Computed values

Task: estimate the r²SCAN with half a core hole result for an O atom (neighbours Zn at 1.88 Å (which has 4 O), Zn at 1.91 Å (3 O), Zn at 1.93 Å (4 O)) in amorphous Ga-Zn oxide (Ga:Zn = 1:2) (defect-free, quenched sample 4, 1 eV broadening, energy scale calibrated to ZnO's measured peak) (remark: not checked against measurements; a learned potential made the glass).
Answer: O K-edge XANES peak height (absolute cross section, peak 1 of 4) 1.11 Mb, σ_abs at O K-edge peak 2 of 4 1.14 Mb, σ_peak (O K-edge XAS, peak 3 of 4) 0.51 Mb and O K-edge XAS peak cross-section (peak 4 of 4) 0.54 Mb

Q: What does rev-vdW-DF2 give for the band of the bend of OH bonded to Si (the higher in wavenumber of 2 such; one mode per cell) at the reacting site before the step O-Ru(C5H5)* + HCOOH → O-Ru(O2CH)* + CpH (earlier: RuCp2 binds at O-H and loses Cp as CpH) on Q³ α-cristobalite SiO2(101) surface (4.9 SiOH nm⁻²) (computational cell 1.6 nm² in area) (remark: such values missed their lab check in r2SCAN+rVV10)?
A: The ν̃_harm is 1037 cm⁻¹.

Q: What does r2SCAN meta-GGA give for an O atom (bonded to 2 Ga and 1 Zn; 2.32 Å from the defect) at an O vacancy with one H 2.3 Å away (charge -1; as H on metal; the missing O was bonded to 2 Ga and 1 Zn; the metals nearest to the vacant site are Zn at 1.2 Å, Ga at 1.7 Å, Ga at 2.5 Å, Ga at 3.0 Å and Ga at 3.1 Å) in amorphous gallium zinc oxide with an atomic Ga:Zn ratio of 2:1 (remark: not checked against measurements; a learned potential made the glass; metals trap two of the electrons; without the cell's charged background, about 0.2 eV higher per unit of positive charge; with the core hole its sign may differ)?
A: The O 1s binding energy shift without final-state effects, relative to the O average in the defect-free film is -0.22 eV and the initial-state O 1s core-level binding energy shift relative to the same atom in the defect-free structure is -0.47 eV.

Task: estimate the RPBE ΔSCF on r²SCAN+rVV10 geometries result for a C atom (bonded to N and 3 C; one of 2 alike) of intact adsorbed SiH2(NHtBu)2 on Ru(0001)-(2×2) with 0.25 ML of O in hcp sites (at a coverage of 0.57/nm²) (remark: its lab check passed, but had no case like this; at best metastable, as a reacted form is lower).
Answer: binding energy of the C 1s photoemission line (zero at the Fermi level, calibrated using one measured line) 285.81 eV

Task: estimate the r2SCAN meta-GGA result for an O atom (bonded to 1 In and 2 Ga; 2.27 Å from the defect) at an O vacancy holding two H (charge +2; as one H on metal and a hydroxyl; the missing O was bonded to 3 Ga; nearest metals Ga at 1.9 Å, Ga at 2.2 Å, Ga at 2.3 Å, In at 3.5 Å and Ga at 3.7 Å) in amorphous In-Ga oxide (In:Ga = 1:5) (remark: such values missed their lab check; a learned potential made the glass).
Answer: C_Q(¹⁷O) 5.67 MHz and quadrupolar asymmetry 0.47

Q: What does HISS give for a regular As-As bond with an added O atom near the Al2O3/As-terminated In0.5Ga0.5As(001) interface (1.2 Å inside the In0.5Ga0.5As from interface 1, where its top As-terminated (001) surface meets Al2O3) (remark: one site in one model; shallow levels aren't counted; the passivant doesn't stay bonded at the defect; the defect moves or rebonds away from this site; includes a wider rearrangement of the stack)?
A: The thermodynamically stable charge state for E_F at the In0.5Ga0.5As valence band maximum is 1 e and the stable charge state at the CBM of In0.5Ga0.5As is -2 e.

Q: What does ωB97M-V/SMD//B3LYP-D4 give for the aqueous cleavage of the Si-O bond of Si(OH)F2-OH by water (3 further explicit waters, in pure water, associative path) (remark: this method missed its lab check; the vibrations don't confirm a saddle)?
A: The electronic energy of TS1 (Si–O bond formation) relative to the isolated reactants is -29.2 kJ/mol and the TS4 electronic energy relative to infinitely separated reactants (Si-O bond scission) is -28.8 kJ/mol.

Q: What does r²SCAN ΔSCF on r²SCAN+rVV10 geometries give for a Cl atom (in Cl2P; bonded to P, and to Ti of the surface; one of 2 alike) of reacted PCl3 (split into Cl2P (on Ti) and Cl (on Ti)) on clean (100) surface of TiN (at a coverage of 0.86/nm²) (remark: its lab check passed, but had no case like this; other products may be lower)?
A: The binding energy of the Cl 2p3/2 photoemission line (zero at the Fermi level, calibrated using one measured line) is 199.59 eV.